Computed values

GaInO$_4$Zn (space group P2/m), v$_\text{Zn}$ center, Ga and Zn ordered in rows, charge -2, atom: Zn with 5 O at 1.96 to 2.12 Å, 3.1 Å from the defect by r²SCAN ΔSCF (remark: such values missed their lab check, which had only other elements) => core-level Zn 2p binding-energy shift (relative to the perfect crystal) -0.85 eV, initial-state part of the Zn 2p shift (relative to the perfect crystal) -0.89 eV, final-state (screening) part of the Zn 2p shift (relative to the perfect crystal) 0.04 eV